At the r2SCAN level, ScTi2N3 (Immm) (wavelength: 633, thickness: 10) shows a contrast of the reflectance between polarisations at 633 nm of 10 points.